At the GGA-PBE level, SSeZr in #74 shows a volume of 25.3 Å³/atom.

At the GGA-PBE level, a two-dimensional crystal of MoReSe4 shows a lattice constant a of 3.247 Å, a lattice constant b of 5.783 Å, a mean distance to the nearest neighbour of 2.523 Å and a height between the outermost atoms of 3.577 Å.

According to WC, MgCl2 in P42/mnm has a calculated smallest direct gap of 4.574 eV. In the lab, MgCl2 (R-3m) shows a band gap of 9.2 eV.

At the GGA-PBE level, Sb in Pm-3m (at 1 GPa) shows a density of states at the Fermi level of 0.482 states/eV per atom and a mean Fermi velocity of 16.04 10⁵ m/s.

According to RPBE, AlO6Sc2Y in #146 has a volume of 11.8 Å³/atom.

At the GGA-PBE level, BaZrGe2Si2 in Imm2 shows a lattice constant a of 3.882 Å, a lattice constant b of 3.990 Å, a lattice constant c of 17.58 Å, a density of 5.245 g/cm³ and a mean distance to the nearest neighbour of 2.626 Å.

At the MACE-MPA-0+D3(BJ) (machine-learned potential) level, ordered CdS0.5Se0.5 in #8 (biaxially strained by -1% in the (100) plane) shows an energy relative to the unstrained cell of 0.877 meV/atom and a mean in-plane stress, positive in tension of -0.516 GPa.

At the PET-OMat-S (machine-learned potential) level, cubic rhenium trioxide (biaxially strained by +1.5% in the (110) plane) shows an energy relative to the unstrained cell of 7.726 meV/atom and a mean in-plane stress, positive in tension of 5.953 GPa.

According to AM05, Ti4CN3 in Cmmm (-0.5% biaxial strain in the (100) plane) has a volume of 9.4 Å³/atom.

At the GGA-PBEsol level, NNbTa in #8 (biaxially strained by +4.5% in the (001) plane) shows a longest distance from Nb to its first shell of neighbours of 2.196 Å and a strain normal to the (001) plane of -3.524 %.

At the HSEsol level, AuBiS2 in #156 shows a calculated band gap of 0.00 eV.

At the GGA-PBE level, rutile HfO2 in P42/mnm shows a bulk modulus of 213 GPa. In experiments on HfO2 (PbCl2 type, Pnma), the bulk modulus is 340 GPa.